compound, space group, functional, G [GPa], Young modulus [GPa]
Ir2Co4MnB5, "P-3m1, trigonal", DFT (r2SCAN), 98, 260
NiCd4O5, "C2/m, monoclinic", r²SCAN+U, 58, 156
Pt3PdMn4, "I4/mmm, tetragonal", DFT (r2SCAN), 90, 230
RhScB, "P-62m, hexagonal", DFT (r2SCAN), 108, 271
Ag2ReCl6, R-3, r²SCAN+rVV10, 8, 23
monoclinic Pb3P2O8, "C2/c, monoclinic", DFT (r2SCAN), 18, 47
FeTiSi, "Pnma, orthorhombic", DFT (r2SCAN), 98, 245
fergusonite YNbO4, C2/c, DFT (r2SCAN), 63, 166
Mn4Be, Pm-3m, DFT (r2SCAN), 42, 91
Mn3SiB, P-6m2, DFT (r2SCAN), 76, 194
MgGeO3, P63/mmc, DFT (r2SCAN), 73, 191
FeRuO4, Cmmm, DFT (r2SCAN), 93, 242
Zn4CoY, "R3m, rhombohedral", DFT (r2SCAN), 36.4, 96.6
La4Ti2ReO12, R-3, r²SCAN+U, 70, 184
Y2Cr3S12, P-1, DFT (r2SCAN), 28, 71
NbAlZnMgO6, "R3, rhombohedral", DFT (r2SCAN), 101, 260